Simulation summary

Pt (Fm-3m) (in shear on (111) along [-1-12], other stresses relaxed) was studied in r2SCAN (remark: a lower, probably false magnetic state was set aside; past the first instability in r2SCAN), where its shortest interatomic distance d(Pt–Pt) at the highest stress for pairs that were neighbours before straining equals 2.7 Å and its longest Pt–Pt bond length at peak stress (bonds as defined in the unstrained crystal) equals 2.97 Å.